Simulation summary

Crystal; Symmetry; Theory; Result
Ir3 S8; No. 148; r²SCAN; "average phonon frequency ⟨ω⟩ 274 1/cm; Debye temp. (from avg. phonon frequency) 525 K; maximum phonon gap 19 1/cm; vibrational energy at 0 K 50.9 meV/atom; specific isochoric heat capacity cv at T = 298 K 0.281 J/g·K"
Mg5 Ni3 O8; No. 166; r2SCAN+U; "Mg phonon band center 349 1/cm; Ni phonon band center 230 1/cm; O phonon band center 443 1/cm"
Mn3(AsO4)2; P21/c; r2SCAN+U; "Mn phonon band center 181 1/cm; As phonon band center 328 1/cm; O phonon band center 450 1/cm"
Cu2AuF8; P-1; r2SCAN+rVV10; "Cu phonon band center 242 1/cm; Au phonon band center 143 1/cm; F phonon band center 303 1/cm"